According to HISS, a nitrogen dangling bond with three Ga neighbours plus an added F atom, near the interface of Si3N4 grown on the polar faces of GaN (1.0 Å into the GaN from interface 2, the N face, (000-1), of GaN against Si3N4) (remark: one site in one model; shallow levels aren't counted; a lower structure may be missing; the passivant doesn't stay bonded at the defect; the defect moves or rebonds away from this site; a nearby site is lower; a lower state of another sort isn't counted; its depth differs with its charge) has a lowest-energy charge state with the Fermi level at the GaN valence band edge of 0.00 e and an equilibrium charge state with EF at the conduction band edge of GaN of -2 e. At the r²SCAN level, an O vacancy with added Cl near the interface of SiO2 on the polar faces of GaN (0.7 Å into the amorphous SiO2 from interface 1, the Ga face, (0001), of GaN against SiO2) (remark: one site in one model; shallow levels aren't counted; includes a wider rearrangement of the stack) shows a lowest-energy charge state with the Fermi level at the GaN valence band edge of 1 e and an equilibrium charge state with EF at the conduction band edge of GaN of -1 e.